First-principles data

gaseous SnMe3(O2CH), name: (formato)trimethyltin by ωB97X-D3(BJ) → maximum C-Sn-O angle 148 degrees, θ_O-Sn-O 51 degrees
gaseous SnMe3(OMe)⁻, doublet, anion of: methoxotrimethyltin by ωB97X-D3(BJ) (remark: the ion is at best metastable) → maximum C-Sn-O angle 168 degrees